Computed values

- hexagonal Sn$_{2}$CoMn [P6/mmm], magnetic ordering: UUD: v2-sregTM net spin moment 0.2 μB per atom
- trigonal Ir$_{2}$CoTi$_{3}$Si$_{3}$ [P3m1]: OFR2 (remark: doubtful: it includes the strain energy of another functional's geometry) formation energy from the elements -0.5 eV atom⁻¹
- tetragonal Ni$_{4}$CoMn$_{3}$ [P4/mmm]: GGA-PBEsol formation energy from the elements 0.0 eV atom⁻¹
- tetragonal lanthanum bismuthide [P4/mmm]: SCAN volume per atom 32 Å³ per atom
- rhombohedral Cu$_{3}$K$_{2}$RbP$_{2}$ [R$\bar{3}$m]: PET-MAD-S 1.6 (machine-learned potential) C$_{44}$ 16.52 GPa, Hill-averaged Poisson ratio 0.303, longitudinal sound velocity v$_{l}$ (polycrystalline) 3.543 km s⁻¹, transverse elastic wave velocity in the polycrystal 1.885 km s⁻¹, θ$_{D}$ from elastic constants 217.8 K
- tetragonal Fe$_{2}$YbGe$_{2}$ [I4/mmm], alternating spin-up and spin-down (110) planes: HSE electronic DOS in a window of about ±0.4 eV centered on the Fermi energy 0.223 states/eV per atom, maximum atom-resolved spin moment 3.129 Bohr magnetons, energy difference E − E(FM start) -41.75 meV per Fe atom
- Be2Cd3SSe4 [Imm2]: GGA-PBEsol lowest q = 0 optical phonon frequency ν$_{opt}$ (minus sign if imaginary) 39.28 1/cm, average high-frequency dielectric constant 6.874, n$_{∞}$ (orientational average) 2.622
- monoclinic InAlW$_{2}$S$_{8}$ [C2/m], C2/m site ordering, fraction of unlike pairs = 0%: rMS-RPBEl (remark: doubtful: it includes the strain energy of another functional's geometry) ΔE vs. Cm order 9.632 meV atom⁻¹